Simulation summary

Compound & Symmetry & Case & Method & Remark & Result \\
\hline
orthorhombic GeSi$_5$ & No. 44 & -2.25% [010] uniaxial strain & r2SCAN & - & cell volume per atom 20 Å^3/atom \\
monoclinic Ba$_2$AgAuSb$_2$ (barium silver gold antimonide) & No. 7 & +1% axial strain along [100] at fixed cross-section & PBEsol & - & lowest optical-branch frequency at the BZ center (negative for an imaginary mode) 42.71 cm^-1 \\
monoclinic Zn$_2$CdAl$_3$Bi$_3$Te$_3$ & No. 8 & - & r2SCAN & - & electron effective mass m* 0.04 m0 \\
CdVAlO4 & Imma & - & CHGNet 0.3.0 (machine-learned potential) & - & elastic Debye temperature θ$_D$ 392.5 K \\
MnCuF6 & R-3 & - & PBEsol & not the ground state & cell volume per atom 12 Å^3/atom \\
PtNiCo4Fe2B4 & Amm2 & - & rMS-RPBEl & - & net spin moment 0.9 μB/atom \\
MgZn3Se4 & P3m1 & - & PET-OMat-S (machine-learned potential) & - & cell volume per atom 24 Å^3/atom \\
orthorhombic intermetallic TaNb$_2$Au$_6$In$_3$ & No. 65 & - & PET-OMAD-S (machine-learned potential) & without LO-TO splitting & top zone-centre optical mode 187 cm^-1 \\